DFT results

formula; space group; case; method; result; measured
Lu2FeC4; Ibam; -; r²SCAN+rVV10; volume 11.9 Å³/atom; -
CdZnGeS4; I-4; -; r2SCAN; net moment 0.00 μB/atom; -
SrBi2O6; P-31m; -; r2SCAN; calculated band gap 1.77 eV; optical gap 1.93 eV (diffuse reflectance)
MgSn(SO4)3; R3c; -; r²SCANh; calculated band gap 4.52 eV; -
TiTa24W7; Fmmm; -; r2SCAN; volume 17.5 Å³/atom; -
Ca3CdFe12Ti16O48; R3; -; r²SCAN+U; "density 4.84 g/cm³; energy above competing phases 36 meV/atom"; -
BaMgP2O7; P21/c; (1 0 -1) facet; r2SCAN; surface energy 0.78 J/m2; -
HoRh2Si2; I4/mmm; -; r2SCAN; energy of formation -1.20 eV/atom; -
NdCo9Si4; I4/mcm; -; r2SCAN; "density 7.63 g/cm³; energy above competing phases -6 meV/atom; states at Fermi level 0.38 per eV per atom"; -
Sn5SbTe4; I4/mmm; -; r²SCAN+rVV10; "shear modulus 26 GPa; Young's modulus 66 GPa"; -
Fe14CoAl; R3m; -; r2SCAN; "largest atomic moment 2.84 μB; magnetisation 2.36 T; size of the spin polarisation at Fermi level 37 %; lead of parallel spins over the best other order 85 meV per magnetic atom"; -
MnCo5Al4; P4/mmm; (1 1 0) facet; r2SCAN; work function 4.92 eV; -
OF2; Aea2; -; r²SCAN+rVV10; bulk modulus 9 GPa; -
Rb2AgIn7; P-4m2; (1 0 3) facet; r2SCAN; surface energy 0.45 J/m2; -
In3AlN4; Cm; (0 1 0) facet; r²SCAN+rVV10; surface energy 1.74 J/m2; -
Sr3Bi2Te2S4; R-3m; -; vdW-DF-cx; "density 5.57 g/cm³; energy above competing phases 13 meV/atom"; -
Ag2SnSeS2; Cmc21; -; r2SCAN; volume 25.6 Å³/atom; -
Cr5Te4Se4; C2/m; -; r2SCAN; net moment 1.10 μB/atom; -
MoP2O7; C2; -; r²SCAN+U; "shear modulus 50 GPa; Young's modulus 134 GPa"; -
Zr3PbO; Cmcm; interstitial Be; r2SCAN; change of the cell's net moment with one Be atom added 0.00 μB; -
MgCd4S5; P3m1; -; r2SCAN; "shear modulus 18 GPa; Young's modulus 48 GPa"; -
VRh2Be; Fm-3m; (110) surface; r2SCAN; "adsorption energy of C by r2SCAN 1.705 eV; adsorption energy of CH3 by r2SCAN 0.02 eV; adsorption energy of C less that of CH3 by r2SCAN 1.68 eV"; -
AgZn2AlTe4; I-42m; -; r2SCAN; net moment 0.00 μB/atom; -
MgPd5Sb; P4/mmm; -; r2SCAN; energy of formation -0.51 eV/atom; -
ZrSe2S; P21/m; -; HSE06+D3; energy of formation -1.34 eV/atom; -
Sc2Zr3N4; P-3m1; point defect V_{N}^×, N-rich; r2SCAN; defect formation energy 4.29 eV; -
Be5Te3Se2; C2; -; HSE06; calculated least direct gap 3.24 eV; -
Mn2CoSn; Imm2; (0 1 0) facet; r2SCAN; surface energy 1.29 J/m2; -
MgB; Cmcm; (1 3 0) facet; r2SCAN; work function 3.69 eV; -
Ca6MoO8; Fm-3m; -; r²SCAN+U; energy of formation -3.06 eV/atom; -
Ni2Ir; Cmcm; (1 5 1) facet; r²SCAN+rVV10; surface energy 2.88 J/m2; -
KSbP2S6; P21; -; r²SCAN+rVV10; bulk modulus 19 GPa; -